Formula & Space group & System & Method & Remark & Result & experiment \\
\hline
CdAgI3 & C2/m & - & PBEsol+D3(BJ) & - & formation energy -0.7 eV atom⁻¹ & - \\
Zr3N & R-3c & - & rSCAN & - & density of electronic states g(E) within roughly 0.2 eV on either side of the Fermi level 0.761 states/eV per atom & - \\
SnCl3 & C2/m & - & HSE06+D3 & without LO-TO splitting & top zone-centre optical mode 382 cm⁻¹ & - \\
MoTaAs2 & Imm2 & - & DFT-r2SCAN & - & bulk modulus K 192 GPa & - \\
zinc-blende CdS & - & +1% uniaxial strain parallel to [110] & LDA+SOC & - & calculated Eg (direct) 0.788 eV & unstrained CdS (zincblende, F-43m): band gap 2.31 eV \\
Ni2LaMgP2 & P-3m1 & (11-20) in-plane biaxial strain of -1.5% & MS0 & - & density of electronic states g(E) within roughly 0.2 eV on either side of the Fermi level 0.415 states/eV per atom; strain energy per atom 5.666 meV per atom; mean biaxial stress (tension positive) -3.869 GPa & - \\
PdSrO3 & P6_322 & - & DFT-r2SCAN & - & calculated Eg (direct) 2.153 eV & - \\
NbVPd2 & P4/mmm & - & DFT-PBEsol & - & formation energy -0.3 eV atom⁻¹ & - \\
AuScGe & F-43m & - & DFT-PBEsol & - & calculated bandgap 0.3 eV & - \\
Zn3MgSe2Te2 & P3m1 & - & evGW@r2SCAN & - & calculated Eg (direct) 2.293 eV & - \\
CoCu2Ba2O2S2 & I4/mmm & at a pressure of 12 GPa & DFT (LDA) & - & net magnetization 0.2 μ_B/atom & - \\
NbTiSi & Fmmm & - & SOGGA & - & density of electronic states g(E) within roughly 0.2 eV on either side of the Fermi level 0.679 states/eV per atom & - \\
BiNa2KBr6 & R3 & - & HISS & - & electron effective mass m* 1.24 m₀ & - \\
ZnNiPtTi & I-4m2 & - & DFT (LDA) & doubtful: it includes the strain energy of another functional's geometry & formation energy -0.7 eV atom⁻¹ & - \\
PbNi3 & I4/mmm & - & AM05 & - & density of electronic states g(E) within roughly 0.4 eV on either side of the Fermi level 0.948 states/eV per atom & - \\
Zn2Au2LaBa & P-3m1 & - & DFT-PBEsol & - & (ρλ)_ab 13.22 10⁻¹⁶ Ω m²; ρ0 × λ (∥ c) 37.02 10⁻¹⁶ Ω m²; VRH Poisson's ratio 0.360; polycrystalline longitudinal sound velocity 2.986 km s⁻¹; S-wave velocity of the polycrystalline material 1.397 km s⁻¹; θD from the mean sound velocity 161.0 K & - \\
HgCl2 & P3m1 & constrained to the HgBr2 lattice & DFT-HSE06 & - & calculated Eg (direct) 3.332 eV & unstrained HgCl2 (Pnma): band gap 4.4 eV \\
Au2Sr & Fd-3m & - & SevenNet-l3i5 (machine-learned potential) & without LO-TO splitting & top zone-centre optical mode 118 cm⁻¹ & - \\
Zn2Mg2Sr & I4/mmm & - & PET-MAD-S 1.6 (machine-learned potential) & without LO-TO splitting & top zone-centre optical mode 245 cm⁻¹ & - \\
SnKFI2 & P2_1/m & - & rVV10 & - & calculated Eg (direct) 2.423 eV & - \\
Rh2HfSc & Fm-3m & - & DFT-HSE06 & - & calculated bandgap 0.0 eV & - \\
PdPtCuHf & Pmmm & - & SevenNet-l3i5 (machine-learned potential) & - & lowest zone-center optical phonon frequency (negative if imaginary) 81.20 cm⁻¹ & - \\
HgMnCl2 & C2/m & - & SOGGA11-X & - & calculated bandgap 3.5 eV & - \\
Y3Au2Ge & P4/mmm & - & MN15-L & - & calculated bandgap 0.0 eV & - \\